Simulation summary

crystal  case  functional  remark  Ead (negative values indicate attraction to the surface) [eV]
benzene adsorbed on β-Si3N4(0001) with 6.0 NH2 and 6.0 NH per nm²  coverage 0.67 × 10¹⁴ cm⁻², molecular state  rev-vdW-DF2//r²SCAN+rVV10  not checked against measurements  -0.31
Hf(NMe2)4 adsorbed on bare monoclinic ZrO2(-111)  coverage 0.75 × 10¹⁴ cm⁻², molecular state  rev-vdW-DF2//r²SCAN+rVV10  not checked against measurements  -3.08
SiCl₄ adsorption on chlorinated rutile-phase TiO₂(110) (2.6 Cl_t and 2.6 Cl_br per nm²)  coverage 0.87 × 10¹⁴ cm⁻², molecular state  rev-vdW-DF2//r²SCAN+rVV10  not checked against measurements; depends on the slab's thickness  -0.46
CoCp(CO)2 adsorbed on Si(100)-(2×1), with one H on each dimer atom  coverage 0.85 per nm², intact  HSE06-D3//r²SCAN+rVV10  not checked against measurements  -0.50